| Formula | Case | Method | Remark | Result |
|---|---|---|---|---|
| amorphous Al2O3 with 7.2 OH per nm² | reaction [C3H7O]* + Mo(CO)6 → [C3H7O]Mo(CO)5* + CO at a full inhibitor layer of isopropanol (bound by iPrOH + OH* → C3H7O* + H2O; 3.6 per nm²), 1.11 nm² cell | r²SCAN+rVV10 | not checked against measurements; one patch of a glass that a learned potential made; the slab has a lower form | transition-state energy referenced to the reactants at infinite separation 1.15 eV; activation barrier relative to the adsorbed state 1.65 eV; ΔE_rxn (separated reactants → adsorbed products) 0.95 eV; overall energy change of reaction from isolated reactants to isolated products 0.96 eV |
| bare W(110) surface | reaction Ru(tmm)(CO)3 → Ru(tmm)(CO)2* + CO* (Ru(tmm)(CO)3 = tricarbonyl(trimethylenemethane)ruthenium) at a full inhibitor layer of acetic acid (bound by AcOH → C2H3O2* + ½ H2; 7.4 per nm²), less one molecule per cell,, in-plane cell area 1.48 nm² | rev-vdW-DF2//r²SCAN+rVV10 | not checked against measurements; a lower path may exist; an unconfirmed saddle; the inhibitors move aside, over an unknown barrier | transition-state energy referenced to the reactants at infinite separation 2.19 eV; activation barrier relative to the adsorbed state 2.44 eV; transition-state energy difference between the inhibited and uninhibited surfaces (inhibited − uninhibited, each at its best site) 7.11 eV |
| amorphous SiO2 film surface with an areal OH density of 4.1/nm² | reaction [C4H6O2]H* + RuO4 → [C4H6O2]ORuO2(OH)* at a full inhibitor layer of butanoic acid (bound by nPrCOOH + OH* → C4H7O2* + H2O; 3.4 per nm²), in-plane cell area 1.45 nm² | HSE06-D3(BJ)//r²SCAN+rVV10 | not checked against measurements; its electronic state is in doubt; one patch of a glass that a learned potential made; the slab has a lower form | transition-state energy referenced to the reactants at infinite separation 0.54 eV; activation barrier relative to the adsorbed state 1.07 eV |
| a-Si3N4 surface bearing 4.3 NH2 groups and 4.3 NH groups per nm² | reaction [C5H8O2]H* + RuO4 → [C5H8O2]ORuO2(OH)* at a full inhibitor layer of pivalic acid (bound by tBuCOOH + NH2* → C5H9O2* + NH3; 3.4 per nm²), in-plane cell area 1.16 nm² | optB88-vdW//r²SCAN+rVV10 | not checked against measurements; an unconfirmed saddle; its edge-sharing tetrahedra may be unusually reactive; one patch of a glass that a learned potential made; the slab has a lower form | transition-state energy referenced to the reactants at infinite separation 0.89 eV |
| bare Mo(110) | reaction [C4H4N]* + MoO2Cl2 → Cl* + [C4H4N]MoO2Cl* at a full inhibitor layer of pyrrole (bound by pyrrole → C4H4N* + ½ H2; 4.6 per nm²), 1.54 nm² cell | optB88-vdW//r²SCAN+rVV10 | not checked against measurements; from a constrained structure, not a true saddle | transition-state energy referenced to the reactants at infinite separation 0.08 eV |
| bare Ru(0001) surface | reaction Ru(tmm)(CO)3 → Ru(tmm)(CO)2* + CO* (Ru(tmm)(CO)3 = tricarbonyl(trimethylenemethane)ruthenium) at a full inhibitor layer of butylphosphonic acid (bound by BuPO3H2 → PC4H10O3* + ½ H2; 5.7 per nm²), in-plane cell area 1.57 nm² | rev-vdW-DF2//r²SCAN+rVV10 | not checked against measurements; a structure isn't fully relaxed; a surface atom is drawn up, over an unknown barrier; from a constrained structure, not a true saddle; other bonds change too; the reference layer relaxed to a lower form | transition-state energy referenced to the reactants at infinite separation 5.53 eV; activation barrier relative to the adsorbed state 5.86 eV; transition-state energy difference between the inhibited and uninhibited surfaces (inhibited − uninhibited, each at its best site) 8.87 eV |
| amorphous Ta2O5 film surface with an areal OH density of 4.7/nm² | reaction Ru(tmm)(CO)3 → Ru(tmm)(CO)2* + CO (Ru(tmm)(CO)3 = tricarbonyl(trimethylenemethane)ruthenium) at a full inhibitor layer of trimethoxy(propyl)silane (bound by Si(nPr)(OMe)3 + H* → SiC5H13O2* + CH4O; 1.6 per nm²), in-plane cell area 1.27 nm² | rev-vdW-DF2//r²SCAN+rVV10 | not checked against measurements; an unconfirmed saddle; one patch of a glass that a learned potential made; the slab has a lower form | transition-state energy referenced to the reactants at infinite separation 1.10 eV; activation barrier relative to the adsorbed state 1.71 eV; transition-state energy difference between the inhibited and uninhibited surfaces (inhibited − uninhibited, each at its best site) 0.21 eV |
| amorphous HfO2 film surface with an areal OH density of 6.7/nm² | reaction O-H* + Hf(NMe2)4 → O-Hf(NMe2)3* + HNMe2 (Hf(NMe2)4 = tetrakis(dimethylamido)hafnium) at a full inhibitor layer of methanethiol (bound by MeSH + OH* → CH3S* + H2O; 3.3 per nm²), in-plane cell area 1.19 nm² | optB88-vdW//r²SCAN+rVV10 | not checked against measurements; from a constrained structure, not a true saddle; one patch of a glass that a learned potential made | transition-state energy referenced to the reactants at infinite separation -1.48 eV; transition-state energy difference between the inhibited and uninhibited surfaces (inhibited − uninhibited, each at its best site) 0.53 eV |
| bare TiN(100) surface | reaction [C2H5O]* + Ru(EtCp)(dmpd) → dmpd* + [C2H5O]Ru(EtCp) (Ru(EtCp)(dmpd) = (2,4-dimethylpentadienyl)(ethylcyclopentadienyl)ruthenium) at a full inhibitor layer of ethanol (bound by EtOH → C2H5O* + ½ H2; 6.7 per nm²), less one molecule per cell,, in-plane cell area 1.78 nm² | rev-vdW-DF2//r²SCAN+rVV10 | not checked against measurements; from a constrained structure, not a true saddle | transition-state energy referenced to the reactants at infinite separation 5.36 eV; activation barrier relative to the adsorbed state 5.96 eV |